- Sr₂GaRuO₆ (space group I4/m): r2SCAN meta-GGA volume 11.8 Å³ per atom